Simulation summary

crystal & space group & system & functional & result & experiment \\
\hline
Ag₂PdO₂ & Immm, orthorhombic & structure relaxed at the r²SCAN level & r2SCANh & theoretical bandgap energy 0.96 eV & - \\
B1 silver(I) bromide & - & - & r2SCAN+D4 & bulk modulus B 48 GPa & bulk modulus = 40.7 GPa (298 K, adiabatic) \\